Calculations on the gas-phase dissociation Mo(NtBu)H2⁺ → Mo(NtBu)H⁺ + H with ωB97M-V//ωB97X-D3(BJ) (remark: not checked against measurements) yield a dissociation energy at 0 K of 2.52 eV.